Calculated properties

r2SCAN gives Ni2Cd3Ge (Fd-3m) a formation energy of -0.12 eV atom⁻¹.
r2SCAN gives RhSnCl5 (P212121) a crystallographic density D<sub>x</sub> of 3.00 g/cm³, a formation energy with respect to competing phases of -2 meV atom⁻¹ and a cohesive energy of 3.17 eV atom⁻¹.
r2SCAN gives Ge2 Hf3 O12 Si1 (C2/c, No. 15) (metal: Al) a lower limit of the electrochemical stability window vs. Al of 1.37 V and a first-step Al uptake capacity of 238 mAh/g.
r2SCAN+rVV10 gives Br2 Ca1 (Pa-3, No. 205) a magnetic moment of 0.00 μ_B/atom.